P42/mnm MgF2(100) on Fm-3m SnTe(100) by r²SCAN+rVV10 -> work of separation 0.317 J/m², shortest distance across 2.79 Å, interface dipole 0.218 eV
rhombohedral As(0001)/cubic HfW2(100) interface by r²SCAN+rVV10 -> work of separation 3.46 J/m², shortest distance across 2.49 Å, contact potential 0.481 eV
rhombohedral PtTe(0001)/cubic SiC2N4(100) interface by r²SCAN+rVV10 (remark: this method failed a lab check: work of separation) -> work of separation 0.426 J/m²
R-3c AlF3(10-11) on P63/mmc LiNbO2(0001) by r²SCAN+rVV10 -> work of separation 0.607 J/m², shortest distance across 1.83 Å, interface dipole 3.82 eV
monoclinic TaTe2(20-1)/fcc Cu(111) interface by r²SCAN+rVV10 -> work of separation 1.21 J/m², shortest distance across 2.57 Å, contact potential 0.0585 eV
cubic SrS(100)/tetragonal GeO2(110) interface, fit 2 by r²SCAN+rVV10 -> work of separation 0.532 J/m², shortest distance across 2.66 Å, interface dipole -1.11 eV
orthorhombic Ta3N5(001)/orthorhombic InS(100) interface by r²SCAN+rVV10 -> work of separation 0.873 J/m², shortest distance across 2.46 Å, interface dipole -1.61 eV
Fm-3m Pt(110) on I4/mmm Y2BiO2(103), fit 4 by r²SCAN+rVV10 -> work of separation 2.53 J/m², shortest distance across 2.15 Å, contact potential 1.80 eV
Pnma YAlO3(100) on P2/c InNbO4(110) by r²SCAN+rVV10 -> work of separation 2.26 J/m², shortest distance across 1.86 Å, interface dipole -0.142 eV
CsCl-type ThTe(110)/orthorhombic Ag2SiO3(001) interface by r²SCAN+rVV10 (remark: this method failed a lab check: work of separation) -> work of separation 2.65 J/m²
tetragonal K2HgO2(001)/cubic Ge(100) interface, fit 3 by r²SCAN+rVV10 -> work of separation 0.422 J/m², shortest distance across 1.87 Å, interface dipole -2.70 eV
hexagonal MoS2(0001)/cubic SrF2(111) interface by r²SCAN+rVV10 -> work of separation 0.274 J/m², shortest distance across 2.91 Å, interface dipole -0.00706 eV
P-4m2 InGaAs2(112) [zincblende (110)] on Pm-3m BaSnO3(110), fit 3 by r²SCAN+rVV10 -> work of separation 1.31 J/m², shortest distance across 1.93 Å, interface dipole 0.583 eV
monoclinic Pd5B2(100)/hexagonal Ru(10-11) interface by r²SCAN+rVV10 -> work of separation 4.22 J/m², shortest distance across 2.04 Å, contact potential -0.205 eV
orthorhombic GdAlO3(110)/rhombohedral InSe(0001) interface by r²SCAN+rVV10 -> work of separation 0.337 J/m², shortest distance across 3.03 Å, interface dipole 0.0503 eV
fcc Cu(111)/cubic K2Se(111) interface by r²SCAN+rVV10 (remark: this method failed a lab check: work of separation) -> work of separation 0.428 J/m²
tetragonal Sr2Nb5O9(001)/tetragonal Cu2ZnSnSe4(100) interface by r²SCAN+rVV10 (remark: this method failed a lab check: work of separation) -> work of separation 1.50 J/m²
I4/mcm Mo5Si3(110) on Fm-3m BaS(100) by r²SCAN+rVV10 (remark: this method failed a lab check: work of separation) -> work of separation 1.24 J/m²
defect chalcopyrite ZnAl2Te4(100)/cubic BaSnO3(100) interface by r²SCAN+rVV10 -> work of separation 0.262 J/m², shortest distance across 3.05 Å, interface dipole -0.716 eV
Fm-3m Pt(100) on P4/mbm V3B2(201) by r²SCAN+rVV10 -> work of separation 5.55 J/m², shortest distance across 2.14 Å, contact potential 1.22 eV
orthorhombic Ti3B4(001)/cubic TaC(100) interface by r²SCAN+rVV10 -> work of separation 4.97 J/m², shortest distance across 2.05 Å, contact potential 0.294 eV
pyrochlore Gd2Ti2O7(100)/cubic Lu2O3(100) interface by r²SCAN+rVV10 -> work of separation 1.41 J/m², shortest distance across 1.89 Å, interface dipole -0.0880 eV
orthorhombic GeS(100)/rhombohedral CuAlO2(01-12) interface by r²SCAN+rVV10 -> work of separation 0.533 J/m², shortest distance across 2.66 Å, interface dipole -0.0242 eV
rhombohedral NaHoS2(10-11)/orthorhombic Ca2Si(001) interface by r²SCAN+rVV10 -> work of separation 0.844 J/m², shortest distance across 2.68 Å, interface dipole 0.171 eV
cubic YB6(111)/hexagonal Hf(0001) interface by r²SCAN+rVV10 -> work of separation 3.39 J/m², shortest distance across 2.30 Å, contact potential -0.359 eV
cubic Ba2MgWO6(100)/cubic SrTiO3(100) interface by r²SCAN+rVV10 -> work of separation 2.79 J/m², shortest distance across 1.87 Å, interface dipole -2.80 eV
Pm-3m ThRh3(110) on Pm-3m CsCl(110) by r²SCAN+rVV10 (remark: this method failed a lab check: work of separation) -> work of separation 0.903 J/m²
body-centered tetragonal In(110)/cubic LuS(100) interface by r²SCAN+rVV10 -> work of separation 1.15 J/m², shortest distance across 3.08 Å, contact potential 1.66 eV
tetragonal SnO(001)/tetragonal MgSiAs2(001) interface by r²SCAN+rVV10 -> work of separation 0.423 J/m², shortest distance across 2.50 Å, interface dipole -0.877 eV
Fe(110) deposited on scheelite-type BaWO4(101) by r²SCAN+rVV10 (remark: this method failed a lab check: a work of adhesion's change between two substrates) -> work of separation 0.670 J/m², work of adhesion (at most twice the metal's surface energy) 0.675 J/m², contact angle 140 degrees
P2/c Lu2WO6(101) on P4/mbm KAlF4(001) by r²SCAN+rVV10 -> work of separation 0.270 J/m², shortest distance across 2.67 Å, interface dipole 0.685 eV
rhombohedral Bi4Se3(0001)/monoclinic Cu2SiS3(010) interface by r²SCAN+rVV10 (remark: this method failed a lab check: work of separation) -> work of separation 0.330 J/m²